Simulation summary

With r2SCAN meta-GGA, we obtain for the (11-1) surface of Rh4Ga13 (C2/m) a surface formation energy of 0.61 J/m².